Computed values

Crystal & Symmetry & Case & Functional & Remark & Lattice thermal conductivity at 300 K (with only the defect's force-constant change) [W/(m K)] \\
\hline
4H-SiC & P63mc & Mg on Si's site, 4H polytype, quasi-cubic (k) Si site, charge -2, no free-carrier scattering, 1e20 defects/cm³, averaged over directions & PBEsol (partly with r²SCAN force constants) + T-matrix and Boltzmann transport & the same calculation in r2SCAN missed its lab check on dopants that give free carriers; the defect's scattering is probably a little low & 278 \\